ordered SrSi0.5Ge0.5H6 in R-3m was studied in revM06 (remark: doubtful: the cell and its end members may not have kept one structure), where its enthalpy of mixing ΔH_mix from the R-3m end members SrGeH6 and SrSiH6 equals 1.249 meV per atom.